Computed values

Task: estimate the PBEsol result for SbAlO3 (Cm).
Answer: formation energy -2.19 eV atom⁻¹

Q: What does PET-OMAD-S (machine-learned potential) give for Pb3Sn3Se5Te (P4mm)?
A: The formation energy is -0.44 eV atom⁻¹.